{"compound": "monoclinic Hf3SnC4", "space_group": "Pm, #6", "method": "HSE06", "density of states within about 0.2 eV of the Fermi level [states/eV per atom]": 0.192}
{"compound": "monoclinic WMoP2Sb2", "space_group": "Cm, #8", "system": "(001) in-plane biaxial strain of +1.2%", "method": "r2SCAN", "density of states within about 0.2 eV of the Fermi level [states/eV per atom]": 0.200, "energy relative to the unstrained cell [meV/atom]": 4.499, "mean in-plane stress, positive in tension [GPa]": 3.341}
{"compound": "NbCr3CN3", "space_group": "P3m1", "method": "r2SCAN", "density of states within about 0.2 eV of the Fermi level [states/eV per atom]": 0.415}
{"compound": "tetragonal CoPt3", "space_group": "P4/nmm, #129", "method": "PBEsol", "density of states within about 0.2 eV of the Fermi level [states/eV per atom]": 1.419, "spin polarisation near the Fermi level [%]": -14.55, "shear modulus (Hill average) [GPa]": 81.51, "Young's modulus (Hill average) [GPa]": 222.3, "elastic constant C11 [GPa]": 445.9, "elastic constant C12 [GPa]": 160.9}